HSE06 hybrid DFT run on cubic perovskite TiSrO₃, Y incorporated on the Ti sublattice (remark: not checked against measurements) finished: zero-phonon line energy E_ZPL for capture of an electron by the defect with charge 0 = 3.04 eV, Franck–Condon relaxation energy on electron trapping by the 0 charge state = 1.35 eV, mean energy of the phonons coupled to electron capture by a center of charge 0 = 61 meV, Huang–Rhys factor S (lower bound, electron capture, q = 0) = 22.1, classical NMP barrier (e⁻ capture, initial charge state 0) = 0.53 eV, luminescence band maximum for radiative capture of an electron by the defect with charge 0 = 1.69 eV
DD-RSH-CAM run on sinoite (Si₂ON₂), As incorporated on the O sublattice (remark: this method missed its lab check on levels) finished: zero-phonon energy for hole capture at a centre of charge -1 = 4.23 eV, Franck–Condon shift for hole capture at charge -1 = 0.77 eV, mean phonon energy ħω for hole capture at q = -1 = 88 meV, crossing-point barrier for nonradiative multiphonon hole capture by the center in charge state -1 = 3.87 eV, luminescence peak if a centre of charge -1 captures a hole radiatively = 3.46 eV, PL band width W(300 K) for hole capture by the -1 state = 0.63 eV
r2SCAN+rVV10 with HSE06 band edges run on 2H-WS₂ in P6₃/mmc, no. 194, interstitial Si (remark: a lower state may be missing) finished: zero-phonon energy for hole capture at a centre of charge +1 = 0.83 eV, Franck–Condon shift for hole capture at charge +1 = 0.03 eV, PL band width W(300 K) for hole capture by the +1 state = 0.09 eV
HSE06 hybrid DFT run on hawleyite (CdS), W incorporated on the Cd sublattice finished: zero-phonon energy for hole capture at a centre of charge +1 = 1.79 eV, Franck–Condon shift for hole capture at charge +1 = 0.50 eV, mean phonon energy ħω for hole capture at q = +1 = 35 meV, lower-bound Huang-Rhys factor for capture of a hole by the defect with charge +1 = 14.5, crossing-point barrier for nonradiative multiphonon hole capture by the center in charge state +1 = 0.83 eV, luminescence peak if a centre of charge +1 captures a hole radiatively = 1.29 eV
DD-RSH-CAM run on wurtzite AlN in P63mc, interstitial Ag (remark: a lower state may be missing; this method missed its lab check on levels) finished: zero-phonon line energy E_ZPL for capture of an electron by the defect with charge +2 = 5.47 eV, Franck–Condon relaxation energy on electron trapping by the +2 charge state = 0.86 eV, mean energy of the phonons coupled to electron capture by a center of charge +2 = 68 meV, Huang–Rhys factor S (lower bound, electron capture, q = +2) = 12.5, classical NMP barrier (e⁻ capture, initial charge state +2) = 6.22 eV, luminescence band maximum for radiative capture of an electron by the defect with charge +2 = 4.61 eV
r2SCAN with HSE06 band edges run on tetragonal rutile SnO₂, Cd incorporated on the Sn sublattice finished: zero-phonon line energy E_ZPL for capture of an electron by the defect with charge 0 = 1.53 eV, Franck–Condon relaxation energy on electron trapping by the 0 charge state = 0.53 eV, mean energy of the phonons coupled to electron capture by a center of charge 0 = 64 meV, Huang–Rhys factor S (lower bound, electron capture, q = 0) = 8.2, classical NMP barrier (e⁻ capture, initial charge state 0) = 0.48 eV, PL band width W(300 K) for electron capture by the 0 state = 0.47 eV
r2SCAN with HSE06 band edges run on cuprite (Cu₂O), Fe incorporated on the Cu sublattice (remark: this method missed its lab check on levels) finished: zero-phonon energy for hole capture at a centre of charge 0 = 1.07 eV, Franck–Condon shift for hole capture at charge 0 = 0.07 eV, PL band width W(300 K) for hole capture by the 0 state = 0.14 eV
DD-RSH-CAM run on GaAs, P incorporated on the Ga sublattice finished: zero-phonon line energy E_ZPL for capture of an electron by the defect with charge +2 = 0.90 eV
DD-RSH-CAM run on h-BN in P6₃/mmc, no. 194, interstitial Li (remark: a lower state may be missing; this method missed its lab check on levels) finished: zero-phonon energy for hole capture at a centre of charge 0 = 6.04 eV, Franck–Condon shift for hole capture at charge 0 = 0.99 eV, mean phonon energy ħω for hole capture at q = 0 = 115 meV, lower-bound Huang-Rhys factor for capture of a hole by the defect with charge 0 = 8.6, crossing-point barrier for nonradiative multiphonon hole capture by the center in charge state 0 = 6.48 eV, luminescence peak if a centre of charge 0 captures a hole radiatively = 5.05 eV
DD-RSH-CAM run on cristobalite-like GeSe2 in I-42d, Cl on Se's site (remark: a charge may not be stable; this method missed its lab check on levels) finished: zero-phonon energy for hole capture at a centre of charge 0 = 1.60 eV, Franck–Condon shift for hole capture at charge 0 = 0.90 eV, mean phonon energy ħω for hole capture at q = 0 = 18 meV, lower-bound Huang-Rhys factor for capture of a hole by the defect with charge 0 = 51.2, crossing-point barrier for nonradiative multiphonon hole capture by the center in charge state 0 = 0.14 eV, luminescence peak if a centre of charge 0 captures a hole radiatively = 0.70 eV
HSE06 hybrid DFT run on α-Ga2O3 in R-3c, W on Ga's site finished: zero-phonon energy for hole capture at a centre of charge +2 = 2.80 eV, Franck–Condon shift for hole capture at charge +2 = 1.14 eV, mean phonon energy ħω for hole capture at q = +2 = 78 meV, lower-bound Huang-Rhys factor for capture of a hole by the defect with charge +2 = 14.6, crossing-point barrier for nonradiative multiphonon hole capture by the center in charge state +2 = 0.61 eV, luminescence peak if a centre of charge +2 captures a hole radiatively = 1.66 eV
DD-RSH-CAM run on Al₇InN₈ in Cm, no. 8, Hf incorporated on the Al sublattice, an ordered alloy, on the 4b site with 4 N neighbours at a mean 1.89 Å (remark: a lower state may be missing; this method missed its lab check on levels) finished: zero-phonon energy for hole capture at a centre of charge 0 = 4.91 eV, Franck–Condon shift for hole capture at charge 0 = 0.99 eV, mean phonon energy ħω for hole capture at q = 0 = 68 meV, lower-bound Huang-Rhys factor for capture of a hole by the defect with charge 0 = 14.5, crossing-point barrier for nonradiative multiphonon hole capture by the center in charge state 0 = 3.90 eV, luminescence peak if a centre of charge 0 captures a hole radiatively = 3.92 eV
r2SCAN+rVV10 with HSE06 band edges run on GeAsSe in Pnna, no. 52, interstitial P (remark: a lower state may be missing) finished: zero-phonon line energy E_ZPL for capture of an electron by the defect with charge 0 = 1.24 eV, Franck–Condon relaxation energy on electron trapping by the 0 charge state = 0.28 eV, mean energy of the phonons coupled to electron capture by a center of charge 0 = 19 meV, Huang–Rhys factor S (lower bound, electron capture, q = 0) = 14.7, classical NMP barrier (e⁻ capture, initial charge state 0) = 0.84 eV, PL band width W(300 K) for electron capture by the 0 state = 0.29 eV
HSE06 hybrid DFT run on MgAl2O4 spinel in Fd-3m, Mo on Mg's site finished: zero-phonon energy for hole capture at a centre of charge +1 = 3.98 eV, Franck–Condon shift for hole capture at charge +1 = 1.37 eV, mean phonon energy ħω for hole capture at q = +1 = 86 meV, lower-bound Huang-Rhys factor for capture of a hole by the defect with charge +1 = 15.8, crossing-point barrier for nonradiative multiphonon hole capture by the center in charge state +1 = 1.25 eV, luminescence peak if a centre of charge +1 captures a hole radiatively = 2.62 eV
HSE06 hybrid DFT run on alpha-Al₂O₃ in R3̄c, no. 167, interstitial C (remark: a lower state may be missing; this method missed its lab check on levels) finished: zero-phonon energy for hole capture at a centre of charge -1 = 4.87 eV, Franck–Condon shift for hole capture at charge -1 = 2.02 eV, mean phonon energy ħω for hole capture at q = -1 = 81 meV, lower-bound Huang-Rhys factor for capture of a hole by the defect with charge -1 = 24.8, crossing-point barrier for nonradiative multiphonon hole capture by the center in charge state -1 = 1.01 eV, luminescence peak if a centre of charge -1 captures a hole radiatively = 2.85 eV
r2SCAN with HSE06 band edges run on ZnInGaO4 in R3m, W on In's site finished: zero-phonon energy for hole capture at a centre of charge +2 = 1.95 eV, Franck–Condon shift for hole capture at charge +2 = 0.91 eV, mean phonon energy ħω for hole capture at q = +2 = 70 meV, lower-bound Huang-Rhys factor for capture of a hole by the defect with charge +2 = 12.9, crossing-point barrier for nonradiative multiphonon hole capture by the center in charge state +2 = 0.30 eV, PL band width W(300 K) for hole capture by the +2 state = 0.64 eV
HSE06 hybrid DFT run on 2H-MoSe₂, Cr incorporated on the Mo sublattice (remark: this method missed its lab check on levels) finished: zero-phonon energy for hole capture at a centre of charge -1 = 0.88 eV
DD-RSH-CAM run on GeSi3 in P-4m2, Co on Ge's site, an ordered alloy (remark: this method missed its lab check on levels) finished: zero-phonon line energy E_ZPL for capture of an electron by the defect with charge 0 = 0.52 eV
r2SCAN with HSE06 band edges run on TiZrPb₂O₆ in R3m, no. 160, Cu incorporated on the Pb sublattice, on the 3a site with 9 O neighbours at a mean 2.77 Å (remark: a charge may not be stable; this method missed its lab check on levels) finished: zero-phonon energy for hole capture at a centre of charge -1 = 2.16 eV, Franck–Condon shift for hole capture at charge -1 = 1.32 eV, mean phonon energy ħω for hole capture at q = -1 = 39 meV, lower-bound Huang-Rhys factor for capture of a hole by the defect with charge -1 = 34.1, crossing-point barrier for nonradiative multiphonon hole capture by the center in charge state -1 = 0.13 eV, PL band width W(300 K) for hole capture by the -1 state = 0.67 eV
DD-RSH-CAM run on ZnSe, Ti incorporated on the Zn sublattice (remark: this method missed its lab check on levels) finished: zero-phonon energy for hole capture at a centre of charge 0 = 1.57 eV, Franck–Condon shift for hole capture at charge 0 = 0.32 eV, mean phonon energy ħω for hole capture at q = 0 = 26 meV, lower-bound Huang-Rhys factor for capture of a hole by the defect with charge 0 = 12.1, crossing-point barrier for nonradiative multiphonon hole capture by the center in charge state 0 = 1.25 eV, luminescence peak if a centre of charge 0 captures a hole radiatively = 1.26 eV
HSE06 hybrid DFT run on Al₇GaN₈ in Cm, no. 8, interstitial C, an ordered alloy (remark: a lower state may be missing; this method missed its lab check on levels) finished: zero-phonon energy for hole capture at a centre of charge 0 = 2.83 eV, Franck–Condon shift for hole capture at charge 0 = 1.20 eV, luminescence peak if a centre of charge 0 captures a hole radiatively = 1.63 eV, PL band width W(300 K) for hole capture by the 0 state = 0.84 eV
r2SCAN with HSE06 band edges run on zircon-type HfSiO₄, interstitial Ru (remark: a lower state may be missing; a charge may not be stable) finished: zero-phonon energy for hole capture at a centre of charge +1 = 3.91 eV, Franck–Condon shift for hole capture at charge +1 = 1.80 eV, mean phonon energy ħω for hole capture at q = +1 = 56 meV, lower-bound Huang-Rhys factor for capture of a hole by the defect with charge +1 = 31.9, crossing-point barrier for nonradiative multiphonon hole capture by the center in charge state +1 = 0.62 eV, PL band width W(300 K) for hole capture by the +1 state = 0.84 eV
HSE06 hybrid DFT run on 2H-MoS₂, Au incorporated on the Mo sublattice finished: zero-phonon line energy E_ZPL for capture of an electron by the defect with charge 0 = 0.74 eV, Franck–Condon relaxation energy on electron trapping by the 0 charge state = 0.08 eV, mean energy of the phonons coupled to electron capture by a center of charge 0 = 29 meV, Huang–Rhys factor S (lower bound, electron capture, q = 0) = 2.9, classical NMP barrier (e⁻ capture, initial charge state 0) = 1.27 eV, luminescence band maximum for radiative capture of an electron by the defect with charge 0 = 0.65 eV
r2SCAN+rVV10 with HSE06 band edges run on ZnTe, interstitial Mg (remark: a lower state may be missing; the guest may have taken a host atom's site) finished: zero-phonon line energy E_ZPL for capture of an electron by the defect with charge +1 = 1.20 eV, Franck–Condon relaxation energy on electron trapping by the +1 charge state = 0.19 eV, mean energy of the phonons coupled to electron capture by a center of charge +1 = 19 meV, Huang–Rhys factor S (lower bound, electron capture, q = +1) = 9.8, classical NMP barrier (e⁻ capture, initial charge state +1) = 1.34 eV, PL band width W(300 K) for electron capture by the +1 state = 0.24 eV
r2SCAN with HSE06 band edges run on rhombohedral NbLiO₃ in R3c, no. 161, interstitial Ru (remark: a lower state may be missing; an unsure finite-size correction; a charge may not be stable; the guest may have taken a host atom's site) finished: zero-phonon energy for hole capture at a centre of charge +3 = 2.74 eV, Franck–Condon shift for hole capture at charge +3 = 1.00 eV, mean phonon energy ħω for hole capture at q = +3 = 61 meV, lower-bound Huang-Rhys factor for capture of a hole by the defect with charge +3 = 16.3, crossing-point barrier for nonradiative multiphonon hole capture by the center in charge state +3 = 0.76 eV, PL band width W(300 K) for hole capture by the +3 state = 0.64 eV
HSE06 hybrid DFT run on GaSb, C incorporated on the Ga sublattice (remark: an unsure finite-size correction; a lower state may be missing; this method missed its lab check on levels) finished: zero-phonon energy for hole capture at a centre of charge 0 = 0.48 eV, Franck–Condon shift for hole capture at charge 0 = 0.11 eV, mean phonon energy ħω for hole capture at q = 0 = 22 meV, lower-bound Huang-Rhys factor for capture of a hole by the defect with charge 0 = 5.0, crossing-point barrier for nonradiative multiphonon hole capture by the center in charge state 0 = 0.33 eV, luminescence peak if a centre of charge 0 captures a hole radiatively = 0.37 eV
HSE06 hybrid DFT run on 3C-SiC in F4̄3m, no. 216, Gd incorporated on the Si sublattice (remark: not checked against measurements) finished: zero-phonon line energy E_ZPL for capture of an electron by the defect with charge 0 = 1.22 eV, Franck–Condon relaxation energy on electron trapping by the 0 charge state = 0.58 eV, mean energy of the phonons coupled to electron capture by a center of charge 0 = 74 meV, Huang–Rhys factor S (lower bound, electron capture, q = 0) = 7.8, classical NMP barrier (e⁻ capture, initial charge state 0) = 0.18 eV, luminescence band maximum for radiative capture of an electron by the defect with charge 0 = 0.65 eV
r2SCAN with HSE06 band edges run on beta-Si₃N₄ in P6₃/m, no. 176, Au incorporated on the Si sublattice finished: zero-phonon line energy E_ZPL for capture of an electron by the defect with charge -1 = 3.16 eV, Franck–Condon relaxation energy on electron trapping by the -1 charge state = 0.64 eV, mean energy of the phonons coupled to electron capture by a center of charge -1 = 92 meV, classical NMP barrier (e⁻ capture, initial charge state -1) = 2.50 eV, PL band width W(300 K) for electron capture by the -1 state = 0.59 eV
HSE06 hybrid DFT run on monoclinic ZrO2 in P21/c, interstitial Ru (remark: a lower state may be missing; this method missed its lab check on levels) finished: zero-phonon energy for hole capture at a centre of charge +1 = 2.93 eV, Franck–Condon shift for hole capture at charge +1 = 1.65 eV, mean phonon energy ħω for hole capture at q = +1 = 41 meV, crossing-point barrier for nonradiative multiphonon hole capture by the center in charge state +1 = 0.25 eV, luminescence peak if a centre of charge +1 captures a hole radiatively = 1.27 eV, PL band width W(300 K) for hole capture by the +1 state = 0.75 eV
r2SCAN with HSE06 band edges run on MgO, Ge incorporated on the Mg sublattice finished: zero-phonon energy for hole capture at a centre of charge 0 = 3.69 eV, Franck–Condon shift for hole capture at charge 0 = 1.36 eV, mean phonon energy ħω for hole capture at q = 0 = 70 meV, lower-bound Huang-Rhys factor for capture of a hole by the defect with charge 0 = 19.6, crossing-point barrier for nonradiative multiphonon hole capture by the center in charge state 0 = 0.99 eV, PL band width W(300 K) for hole capture by the 0 state = 0.78 eV
HSE06 hybrid DFT run on YAG (Al₅Y₃O₁₂), B incorporated on the Al sublattice, on the 24d site with 4 O neighbours at a mean 1.77 Å (remark: a charge may not be stable) finished: zero-phonon line energy E_ZPL for capture of an electron by the defect with charge +1 = 5.29 eV, Franck–Condon relaxation energy on electron trapping by the +1 charge state = 1.84 eV, mean energy of the phonons coupled to electron capture by a center of charge +1 = 78 meV, Huang–Rhys factor S (lower bound, electron capture, q = +1) = 23.5, classical NMP barrier (e⁻ capture, initial charge state +1) = 1.62 eV, luminescence band maximum for radiative capture of an electron by the defect with charge +1 = 3.45 eV
DD-RSH-CAM run on AlSb, P incorporated on the Al sublattice finished: zero-phonon line energy E_ZPL for capture of an electron by the defect with charge +1 = 1.06 eV, Franck–Condon relaxation energy on electron trapping by the +1 charge state = 0.13 eV, mean energy of the phonons coupled to electron capture by a center of charge +1 = 29 meV, Huang–Rhys factor S (lower bound, electron capture, q = +1) = 4.3, classical NMP barrier (e⁻ capture, initial charge state +1) = 1.70 eV, luminescence band maximum for radiative capture of an electron by the defect with charge +1 = 0.93 eV